Sr2In6Si (space group P-3m1, No. 164) was studied in HSEsol, where its near-Fermi-level density of states (DOS, window half-width ≈ 0.2 eV) equals 0.394 states/eV per atom. Ti5Pt4Al (space group P4/mmm) was studied in MACE-MPA-0 (machine-learned potential), where its cell volume per atom equals 15.9 A^3/atom. Within r²SCAN, BaMgAgGa (space group R3m, No. 160) (at 3 GPa) is found to have a lattice parameter along the a axis of 4.643 angstrom, a unit cell dimension c of 16.97 angstrom, a ρ of 5.332 g/cm3, a mean nearest-neighbor separation of 2.854 angstrom, a shortest Ag–neighbor distance in the first coordination shell of 2.714 angstrom and a longest Ag–neighbour distance in the first coordination sphere of 2.862 angstrom. Within r²SCAN, Fe5SbAs3 (space group Imm2, No. 44) ([001]–[100] shear strain: +6.75%) is found to have a magnetization M of 1.46 μB/atom. Ge2C3 (space group Imma, No. 74) was studied in PET-OMAD-S (machine-learned potential) (remark: doubtful: it includes the strain energy of another functional's geometry), where its E_f equals 0.57 eV atom⁻¹. TaTi2O6 (space group P312, No. 149) was studied in r²SCAN, where its cell volume per atom equals 10.8 A^3/atom. Within GFN1-xTB (tight binding), NbWMoSe6 (space group Cm, No. 8) is found to have a cell volume per atom of 18.4 A^3/atom. Within LDA, PdAl (space group Cmcm, No. 63) (keeping the AuAl lattice) is found to have a computed band gap of 0.00 eV. MoP2 (space group Cmc21) was studied in SevenNet-l3i5 (machine-learned potential), where its shear modulus (VRH average) equals 61.68 GPa, its E_Hill equals 164.8 GPa, its energy difference ΔE with respect to the C2/m phase equals 22.93 meV atom⁻¹, its νH equals 0.336, its longitudinal wave velocity of the polycrystalline aggregate equals 6.525 km/s and its polycrystalline transverse sound velocity equals 3.245 km/s. TaMoNiAl (space group F-43m, No. 216) (+0.75% uniaxial strain parallel to [001]) was studied in SevenNet-0 (machine-learned potential), where its cell volume per atom equals 14.9 A^3/atom. C24H20Si (space group P-421c, No. 114) ((110) plane strained biaxially by +1%, remaining dimensions unchanged) was studied in r²SCAN50, where its computed band gap equals 7.56 eV. Within HSE, Mg2LaTaO6 (space group C2/m, No. 12) is found to have a cell volume per atom of 13.4 A^3/atom. Within GGA-PBEsol, Cd3SeTe2 (space group C2/c, No. 15) is found to have a near-Fermi-level density of states (DOS, window half-width ≈ 0.4 eV) of 0.372 states/eV per atom. Ge6SSe2Te3 (space group C2/m, No. 12) was studied in PET-OMat-S (machine-learned potential) (remark: without LO-TO splitting), where its highest Γ-point phonon frequency equals 180 1/cm. ZrIr7 (space group Fm-3m, No. 225) was studied in OFR2, where its cell volume per atom equals 14.7 A^3/atom. Within SCAN, TaPt2Al3 (space group P4/mmm) is found to have a computed band gap of 0.00 eV.